Calculated properties

Cs2TlCl5 in I4mm by DFT-r2SCAN => ΔE_f -1.62 eV per atom